We ran PBEsol+DMFT on a Mo_Ta center in TaCo3 intermetallic [I4/mmm] (with 12.5% molybdenum) and found that its largest lasting moment of a d shell in the paramagnet is 0.450 μB and its largest instantaneous moment of a d shell is 1.753 μB.
When a Va_V^{×} center (site 3 of 4) in V15Rh intermetallic [Pm-3m] (vanadium-rich, 32 atoms/cell) is calculated with r2SCAN meta-GGA, the formation energy is 2.91 eV.